Simulation summary

At the r2SCAN shifted to the HSE06 gap level, tetragonal F4Pa in P-42_1c shows a long-wavelength index of refraction of 1.64, an electronic contribution to the dielectric constant of 2.69, an optical constant n at 589 nm of 1.67, a birefringence Δn at long wavelengths of 0.027, a birefringence at a wavelength of 589 nm of 0.035 and an Abbe number of 21.

According to r2SCAN+U+rVV10 shifted to the HSE06 gap, orthorhombic Cl8K5Mn in Cmmm has a long-wavelength index of refraction of 1.57, an electronic contribution to the dielectric constant of 2.48, an optical constant n at 589 nm of 1.62, a birefringence Δn at long wavelengths of 0.087, a birefringence at a wavelength of 589 nm of 0.126 and an E_onset (direct absorption, α = 1/μm) of 2.72 eV.

According to r2SCAN+rVV10 shifted to the HSE06 gap, Cs4Ca3Cl10 in I4/mmm has a long-wavelength index of refraction of 1.64, an electronic contribution to the dielectric constant of 2.70, an optical constant n at 589 nm of 1.66, a birefringence Δn at long wavelengths of 0.003, a birefringence at a wavelength of 589 nm of 0.003 and an Abbe number of 48.

At the r2SCAN shifted to the HSE06 gap level, La2AsH3 in C2/m shows a long-wavelength index of refraction of 3.07, an electronic contribution to the dielectric constant of 9.43, an optical constant n at 589 nm of 3.96, a birefringence Δn at long wavelengths of 0.096, a birefringence at a wavelength of 589 nm of 0.457 and an E_onset (direct absorption, α = 1/μm) of 1.75 eV.

According to r2SCAN+U shifted to the HSE06 gap, rhombohedral CoF6Ti in R-3 has a long-wavelength index of refraction of 1.61, an electronic contribution to the dielectric constant of 2.60, an optical constant n at 589 nm of 1.64, a birefringence Δn at long wavelengths of 0.005, a birefringence at a wavelength of 589 nm of 0.005 and an Abbe number of 27.

According to r2SCAN+rVV10 shifted to the HSE06 gap, monoclinic Cl6LiRu in C2/m has a long-wavelength index of refraction of 2.50, an electronic contribution to the dielectric constant of 6.26, an optical constant n at 589 nm of 3.21, a birefringence Δn at long wavelengths of 0.200, a birefringence at a wavelength of 589 nm of 0.633 and an E_onset (direct absorption, α = 1/μm) of 1.62 eV.

At the r2SCAN shifted to the HSE06 gap level, Bi2CdHfO6 in R3 shows a long-wavelength index of refraction of 2.26, an electronic contribution to the dielectric constant of 5.10, an optical constant n at 589 nm of 2.34, a birefringence Δn at long wavelengths of 0.063, a birefringence at a wavelength of 589 nm of 0.077 and an Abbe number of 21.

According to r2SCAN+U shifted to the HSE06 gap, monoclinic O12Pb2V5 in P2/c has a long-wavelength index of refraction of 2.13, an electronic contribution to the dielectric constant of 4.53, an optical constant n at 589 nm of 2.19, a birefringence Δn at long wavelengths of 0.241, a birefringence at a wavelength of 589 nm of 0.258 and an Abbe number of 23.

According to r2SCAN shifted to the HSE06 gap, Ba2CaSi4B2O14 in I-42m has a long-wavelength index of refraction of 1.62, an electronic contribution to the dielectric constant of 2.61, an optical constant n at 589 nm of 1.63, a birefringence Δn at long wavelengths of 0.002, a birefringence at a wavelength of 589 nm of 0.002 and an Abbe number of 76.

At the r2SCAN+rVV10 shifted to the HSE06 gap level, monoclinic Cl8PbPu2 in C2/m shows a long-wavelength index of refraction of 1.79, an electronic contribution to the dielectric constant of 3.22, an optical constant n at 589 nm of 1.83, a birefringence Δn at long wavelengths of 0.085, a birefringence at a wavelength of 589 nm of 0.094 and an Abbe number of 37.

According to r2SCAN+rVV10 shifted to the HSE06 gap, TlGdOSe in P4/nmm has a long-wavelength index of refraction of 2.99, an electronic contribution to the dielectric constant of 8.97, an optical constant n at 589 nm of 3.64, a birefringence Δn at long wavelengths of 0.162, a birefringence at a wavelength of 589 nm of 0.449 and an E_onset (direct absorption, α = 1/μm) of 1.89 eV.

At the r2SCAN+U+rVV10 shifted to the HSE06 gap level, K2TiCl4F in P4/mmm shows a long-wavelength index of refraction of 1.65, an electronic contribution to the dielectric constant of 2.71, an optical constant n at 589 nm of 1.67, a birefringence Δn at long wavelengths of 0.087, a birefringence at a wavelength of 589 nm of 0.098 and an Abbe number of 36.

At the r2SCAN shifted to the HSE06 gap with spin–orbit coupling level, K3Tl3PbBr8 in R-3m shows a long-wavelength index of refraction of 1.92, an electronic contribution to the dielectric constant of 3.68, an optical constant n at 589 nm of 1.99, a birefringence Δn at long wavelengths of 0.023, a birefringence at a wavelength of 589 nm of 0.028 and an Abbe number of 16.

At the r2SCAN+rVV10 shifted to the HSE06 gap level, orthorhombic BiSbSr2Zn in Cmc2_1 shows a long-wavelength index of refraction of 3.41, an electronic contribution to the dielectric constant of 11.7, an optical constant n at 589 nm of 4.16, a birefringence Δn at long wavelengths of 0.086, a birefringence at a wavelength of 589 nm of 0.543 and an E_onset (direct absorption, α = 1/μm) of 0.78 eV.

According to r2SCAN+rVV10 shifted to the HSE06 gap, Tl3P11 in Cm has a long-wavelength index of refraction of 3.64, an electronic contribution to the dielectric constant of 13.2, an optical constant n at 589 nm of 3.91, a birefringence Δn at long wavelengths of 0.025, a birefringence at a wavelength of 589 nm of 0.696 and an E_onset (direct absorption, α = 1/μm) of 1.20 eV.

According to r2SCAN shifted to the HSE06 gap, FrTlCuF6 in Imma has a long-wavelength index of refraction of 1.59, an electronic contribution to the dielectric constant of 2.53, an optical constant n at 589 nm of 1.62, a birefringence Δn at long wavelengths of 0.056, a birefringence at a wavelength of 589 nm of 0.054 and an Abbe number of 24.

At the r2SCAN shifted to the HSE06 gap with spin–orbit coupling level, orthorhombic AsBiSr2Zn in Cmc2_1 shows a long-wavelength index of refraction of 3.22, an electronic contribution to the dielectric constant of 10.3, an optical constant n at 589 nm of 3.85, a birefringence Δn at long wavelengths of 0.418, a birefringence at a wavelength of 589 nm of 0.153 and an E_onset (direct absorption, α = 1/μm) of 1.18 eV.

At the r2SCAN+rVV10 shifted to the HSE06 gap level, triclinic Br6GaK in P1 shows a long-wavelength index of refraction of 1.91, an electronic contribution to the dielectric constant of 3.65, an optical constant n at 589 nm of 2.01, a birefringence Δn at long wavelengths of 0.504, a birefringence at a wavelength of 589 nm of 0.660 and an E_onset (direct absorption, α = 1/μm) of 3.39 eV.

At the r2SCAN shifted to the HSE06 gap with spin–orbit coupling level, trigonal AcK3O9U2 in P-3m1 shows a long-wavelength index of refraction of 1.94, an electronic contribution to the dielectric constant of 3.77, an optical constant n at 589 nm of 1.99, a birefringence Δn at long wavelengths of 0.004, a birefringence at a wavelength of 589 nm of 0.004 and an Abbe number of 24.

At the r2SCAN+U+rVV10 shifted to the HSE06 gap level, monoclinic Br6LiTiTl2 in C2/m shows a long-wavelength index of refraction of 2.10, an electronic contribution to the dielectric constant of 4.41, an optical constant n at 589 nm of 2.19, a birefringence Δn at long wavelengths of 0.014, a birefringence at a wavelength of 589 nm of 0.021 and an E_onset (direct absorption, α = 1/μm) of 3.46 eV.

At the r2SCAN+U shifted to the HSE06 gap level, monoclinic Ba3Mo2O9Zn in C2 shows a long-wavelength index of refraction of 2.39, an electronic contribution to the dielectric constant of 5.70, an optical constant n at 589 nm of 2.05, a birefringence Δn at long wavelengths of 0.047, a birefringence at a wavelength of 589 nm of 1.017 and an E_onset (direct absorption, α = 1/μm) of 1.87 eV.

According to r2SCAN shifted to the HSE06 gap with spin–orbit coupling, Cs2Sr2BiAs in P4mm has a long-wavelength index of refraction of 2.53, an electronic contribution to the dielectric constant of 6.42, an optical constant n at 589 nm of 3.17, a birefringence Δn at long wavelengths of 0.031, a birefringence at a wavelength of 589 nm of 0.200 and an E_onset (direct absorption, α = 1/μm) of 1.61 eV.

According to r2SCAN shifted to the HSE06 gap, monoclinic CeCuS2 in P2_1/c has a long-wavelength index of refraction of 2.70, an electronic contribution to the dielectric constant of 7.31, an optical constant n at 589 nm of 3.14, a birefringence Δn at long wavelengths of 0.116, a birefringence at a wavelength of 589 nm of 0.388 and an E_onset (direct absorption, α = 1/μm) of 2.10 eV.

At the r2SCAN shifted to the HSE06 gap with spin–orbit coupling level, orthorhombic BiO3Y in Pnma shows a long-wavelength index of refraction of 2.26, an electronic contribution to the dielectric constant of 5.13, an optical constant n at 589 nm of 2.36, a birefringence Δn at long wavelengths of 0.089, a birefringence at a wavelength of 589 nm of 0.101 and an Abbe number of 18.